Simulation summary

formula	space group	system	functional	remark	result
one Ni atom on free-standing graphene with a divacancy whose 4 rim atoms are replaced by O	-	-	RPBE on r²SCAN+rVV10 geometries	the same calculation in r2SCAN+rVV10 missed its lab check	binding energy (at its deepest site, against the free atom, positive if bound) 1.08 eV; energy relative to an adatom on the pristine sheet (at its deepest site) -0.32 eV
Cu	Fm-3m	Cl–Cl solute pair (both atoms on Cu lattice sites), supercell of 108 sites, pair distance 4.85 Å, ideal sites 4.37 Å apart, 2 shared host neighbours	DFT (r2SCAN)	this method missed its lab check on indium's pairs in Cu and Ag; the interaction reaches far, so further shells and periodic images may matter	binding energy (positive if they attract) -0.079 eV